{"formula": "AgSb2Te3", "sg": "Immm", "xc": "r²SCAN+rVV10", "colour CIELAB (L*)": 91, "colour CIELAB (a*)": -1, "colour CIELAB (b*)": 1, "colour CIELAB (C*)": 1}